Task: estimate the r²SCAN result for the point defect P<sub>i</sub> in orthorhombic titanium disilicide (TiSi<sub>2</sub>) (Cmcm, #63) (other low-lying configuration, P substitutes for a kicked-out Si, 3 Si and 4 Ti nearest neighbours, Si sublattice distorted, 0.38 Å off nearest ideal Si site).
Answer: d<sub>min</sub>(P-Si) 2.23 Å and d<sub>min</sub>(P-Ti) 2.42 Å